First-principles data

crystal & space group & case & functional & remark & result \\
\hline
amorphous Si$_3$N$_4$ with 4.3 NH$_2$ and 4.3 NH per 100 Å² of surface & - & reaction [C11H19O2]* + HfCl4 → Cl* + [C11H19O2]HfCl3 at a full inhibitor layer of 2,2,6,6-tetramethyl-3,5-heptanedione (enol) (bound by Hthd + NH2* → C11H19O2* + NH3; 1.7 per nm²), 1.16 nm² cell & rev-vdW-DF2//r2SCAN+rVV10 & not checked against measurements; from a constrained structure, not a true saddle; its edge-sharing tetrahedra may be unusually reactive; one patch of a glass that a learned potential made; the slab has a lower form & transition-state level, with the zero of energy at the separated reactants 2.86 eV; reaction barrier from the adsorbed state 3.22 eV \\
tetragonal P42/nmc HfO$_2$ with N occupying 6.25% of anion sites and compensating V_O on 3.12% of O sites & - & stress-free, Hf32O58N4 cell & GGA-PBEsol & not checked against measurements; the tetragonal cell is distorted, and is tetragonal only on average & shortest edge length of the pseudo-cubic unit cell 5.058 angstrom; pseudocubic lattice parameter b$_{pc}$, with a$_{pc}$ ≤ b$_{pc}$ ≤ c$_{pc}$ 5.078 angstrom; largest of the three pseudocubic cell lengths 5.123 angstrom \\
aqueous Ti–N bond cleavage by HF and H$_3$O⁺ in the Ti(OH)$_3$-NHTi(OH)$_3$ cluster model of an oxidized titanium nitride surface & - & 3 further explicit waters, etchant at 1 mol/L, its parts already together, a path on which the metal first binds the new group & ωB97M-V/SMD//B3LYP-D4 & this method missed its lab check; includes the metal's uptake of water; the metal may hold too few waters; forms with a further bridge, which can be much lower, were left out & ΔG of the reactant complex vs. separated reactants (25 °C) -58.1 kJ/mol; G$_{rel}$ of the 1st TS (forming Ti–F bond, 25 °C, zero at separated reactants) -44.8 kJ/mol; relative Gibbs energy ΔG of the intermediate (bond uncleaved, incoming non-water group bound to the metal, 25 °C, separated reactants as zero) -95.9 kJ/mol; Gibbs free energy of TS2 (Ti–N bond cleavage) relative to the separated reactants at 25 °C -75.0 kJ/mol; Gibbs free energy of the product complex relative to the separated reactants at 25 °C -148.9 kJ/mol \\
Cu (111), bare & - & reaction HfCp2Cl2 → Hf(C5H5)Cl2* + C5H5* (HfCp2Cl2 = dichlorobis(cyclopentadienyl)hafnium), 0.88 nm² cell, gas at 10 Pa & transition-state theory on rev-vdW-DF2//r2SCAN+rVV10 & this method missed its lab check on sticking probabilities; a higher saddle may lie on the way; crowded by its periodic images; the product can fall back, so it assumes a further step that takes 1 s; the saddle covers only part of the step & log10 of the net turnover frequency in s⁻¹ at 150 °C, neglecting competing reactions -6.1; log10 of the net turnover frequency in s⁻¹ at 250 °C, neglecting competing reactions -7.4; log10 of the net turnover frequency in s⁻¹ at 350 °C, neglecting competing reactions -8.3; log10 of the net turnover frequency in s⁻¹ at 450 °C, neglecting competing reactions -8.9 \\
RhAl & Pm$\bar{3}$m, #221 & B bound to the Rh vacancy, B next to 8 Al and 6 Rh & r²SCAN & rough, from a coarse k-mesh & relaxation volume -3.0 Å³ \\
gaseous MoCl4Br⁻ & - & triplet, anion of: bromotetrachloromolybdenum & PBE0-D3(BJ)//ωB97X-D3(BJ) & the singlet is spin-contaminated, so the true gap is probably about twice this & ΔE(triplet → singlet) excluding zero-point energy 0.35 eV \\
dissociation of adsorbed CH$_3$C(CH$_2$)CH$_3$ into adsorbed CH$_3$C(CH$_2$)CH$_2$ and H on Ru(10$\bar{1}$1) & - & - & rev-vdW-DF2 & this method missed its lab check & activation energy from the adsorbed reactant 0.20 eV; E$_{TS}$ relative to the gas-phase reactant -1.39 eV \\
W (110), bare & - & reaction HfCl4 → HfCl3* + Cl* at a full inhibitor layer of iodoethane (bound by EtI → C2H4* + I* + ½ H2; 2.7 per nm²), 1.48 nm² cell, gas at 10 Pa & transition-state theory on rev-vdW-DF2//r2SCAN+rVV10 & not checked against measurements; no saddle was found; the inhibitors move aside, over an unknown barrier; the product can fall back, so it assumes a further step that takes 1 s; the products lie above the transition state; with estimated vibrations & log10 of the net turnover frequency in s⁻¹ at 150 °C, neglecting competing reactions -13.8; log10 of the net turnover frequency in s⁻¹ at 250 °C, neglecting competing reactions -13.8; log10 of the net turnover frequency in s⁻¹ at 350 °C, neglecting competing reactions -13.8 \\
α-quartz SiO2 & P3221 & Sn on Si's site next to interstitial O, charge +2, spin 1, about C1 symmetry, nucleus: O with 1 Si at 1.62 Å and 1 Sn at 1.94 Å, 2.61 Å from the atom with the most spin & HSE & - & smallest-magnitude principal value of the ¹⁷O hyperfine tensor -0.41 MHz; principal component of A(¹⁷O) with the second-largest magnitude -0.50 MHz; oxygen-17 hyperfine interaction tensor eigenvalue farthest from zero -7.25 MHz; core-polarization contribution to the ¹⁷O isotropic hyperfine coupling constant 1.59 MHz \\
α-Al$_2$O$_3$ & - & chlorine–vacancy complex (Cl$_{O}$–Vac$_{Al}$), charge -1, spin 1/2, about C1 symmetry, nucleus: O with 3 Al at 1.88 to 1.95 Å, with the most spin & r2SCAN on HSE06 geometries & in a test radical the isotropic part was over 25% off the all-electron value & ¹⁷O isotropic hyperfine coupling constant -96.2 MHz; ¹⁷O anisotropic hfi parameter (A∥ − a)/2 -110 MHz \\
Y3AlC3 & Pmma & r2SCAN structure, axes b < a < c & r2SCAN + spin-orbit coupling + Boltzmann transport with a constant mean free path & not checked against measurements; without dispersion, so weakly bound layers or chains may lie too far apart & three-axis-averaged transverse orbital Δρ/ρ(0) at Bℓ = 100 T nm (ℓ the mean free path) 0.96 %; three-axis-averaged transverse orbital Δρ/ρ(0) at Bℓ = 1000 T nm (ℓ the mean free path) 36 %; longitudinal orbital MR ratio [ρ(B) − ρ(0)]/ρ(0) at Bℓ = 100 T nm, three-axis mean 0.28 %; longitudinal orbital MR ratio [ρ(B) − ρ(0)]/ρ(0) at Bℓ = 1000 T nm, three-axis mean 6.3 % \\
LiLuSn & P6$_3$mc, #186 & r2SCAN structure & PBEsol + Boltzmann transport with a constant mean free path & the same calculation in r2SCAN missed its lab check & Hall carrier concentration n$_H$ at 295 K (from the magnitude of the mean R$_H$) 7.61 ×10²² cm⁻³; Hall mobility at 295 K divided by the mean free path in nm 0.173 cm²/(V s) \\
bare TiN(100) & - & reaction Mo(cht)(CO)3 → Mo(cht)(CO)2* + CO* (Mo(cht)(CO)3 = tricarbonyl(cycloheptatriene)molybdenum) at a full inhibitor layer of butylphosphonic acid (bound by BuPO3H2 → PC4H10O3* + ½ H2; 5.6 per nm²), less one molecule per cell,, 1.78 nm² cell, gas at 10 Pa & transition-state theory on r2SCAN+rVV10 & not checked against measurements; a surface atom is drawn up, over an unknown barrier; from a constrained structure, not a true saddle; its electronic state is in doubt; the final products' energy is unknown; with estimated vibrations & log10 of the net turnover frequency in s⁻¹ at 150 °C, neglecting competing reactions -94.7; log10 of the net turnover frequency in s⁻¹ at 250 °C, neglecting competing reactions -77.2; log10 of the net turnover frequency in s⁻¹ at 350 °C, neglecting competing reactions -65.3 \\
bare C54-TiSi2(001) & - & MoCl5 adsorbed, 1.57 nm² cell & transition-state theory on rev-vdW-DF2//r2SCAN+rVV10 & not checked against measurements; the slab has a lower form & Arrhenius parameter E$_a$ of molecular desorption at 250 °C 6.90 eV; log10 of the rate constant for non-dissociative desorption in s⁻¹ at 150 °C -63.2; log10 of the rate constant for non-dissociative desorption in s⁻¹ at 250 °C -47.4; log10 of the rate constant for non-dissociative desorption in s⁻¹ at 350 °C -36.8; log10 of the rate constant for non-dissociative desorption in s⁻¹ at 450 °C -29.1 \\
antipolar orthorhombic Pbca ZrO$_2$ with a titanium cation fraction of 25% & - & stress-free, one quasi-random Zr24Ti8O64 cell & GGA-PBEsol & not checked against measurements & shortest edge length of the pseudo-cubic unit cell 4.937 angstrom; pseudocubic lattice parameter b$_{pc}$, with a$_{pc}$ ≤ b$_{pc}$ ≤ c$_{pc}$ 5.004 angstrom; largest of the three pseudocubic cell lengths 5.177 angstrom \\
bare θ-TaN(0001), ending in Ta & - & etch step Cl2(g) → 2 Cl (each on 3 Ta) (Cl2 breaking its Cl-Cl bond), 0.89 nm² cell & r2SCAN+rVV10 & its electronic state is in doubt; the surface is metastable, as it has a lower form & ΔZPE of reaction (separated reactants → product) 0.04 eV \\
Pt (111), bare & - & MoF6 adsorbed, 1.07 nm² cell & r2SCAN+rVV10 & a structure isn't fully relaxed; its electronic state is in doubt & E$_{ads}$ of the molecule (negative = bound) -0.64 eV \\
Si(111), with one H on each top Si atom, after replacing 5.2 H per nm² by Cl & - & removal of one surface atom as SiCl2(g), 1.15 nm² cell & r2SCAN+rVV10 & not checked against measurements; an upper bound & lowest removal energy found among the sites, with any ligands supplied by the surface 6.04 eV \\
wurtzite GaN & P63mc & N on Ga's site, charge +1, spin 1/2, about C3v symmetry, nucleus: Ga with 4 N at 1.93 to 1.94 Å, 4.9 Å from the atom with the most spin & DD-PBE0 on HSE06 geometries & rough, as it's sensitive to the k-mesh; the isotropic part lacks core polarization & A$_{iso}$(⁶⁹Ga) 7.53 MHz; axial hyperfine coupling constant b of ⁶⁹Ga (with A∥ = a + 2b) 0.73 MHz \\
amorphous InGaZnO4 (cooled at 3 K/ps) & - & Ga atom (bonded to 4 O; 3.76 Å from the defect) at an O vacancy (charge 0; the missing O was bonded to 3 In; nearest metals In at 1.9 Å, In at 2.0 Å, In at 2.1 Å, Zn at 2.9 Å and Ga at 3.4 Å) & r²SCAN & not checked against measurements; a learned potential made the glass; with the core hole its sign may differ & initial-state Ga 1s core-level binding energy shift relative to the Ga average in the defect-free film -0.04 eV; initial-state Ga 1s core-level binding energy shift relative to the same atom in the defect-free structure 0.14 eV \\
dissociative attachment of a free electron to CoHCl (gas phase, products CoH⁻ and Cl) & - & - & r2SCAN-D4//ωB97X-D3(BJ) & not checked against measurements; a ground state's spin is unsure & thermochemical threshold E$_{th}$(0 K) 3.21 eV \\
gaseous Al(MeCp)(CH3)2 & - & - & PBE0-D3(BJ) & - & minimum Al–C distance between the central atom and the ligands 1.975 angstrom; length of the longest bond between the Al center and a ligand C atom 2.346 angstrom; Knizia IAO charge on the central Al atom 1.16 e; QTAIM charge on the central Al atom 2.33 e \\
CH$_2$C(O)CHC(CH)O/Mo(321) adsorption system & - & - & rev-vdW-DF2 & this method missed its lab check & formation energy (gas-phase references: CH$_4$, H$_2$O, H$_2$) 2.46 eV \\
H$_2$O$_2$-induced oxidation in water of the Ge–Si linkage in a Ge(SiH$_3$)$_2$F–SiH$_3$ cluster representing SiGe & - & 3 further explicit waters, etchant at 1 mol/L, multistep oxidation & PBE0-D3(BJ)/SMD//B3LYP-D4 & this method missed its lab check; the change with temperature is unreliable; ωB97M-V's barriers for Ge and SiGe are far above those from measured etch rates & per-bond log10 TST rate (rate in s⁻¹) for 1 M etchant at T = 80 °C -3.1 \\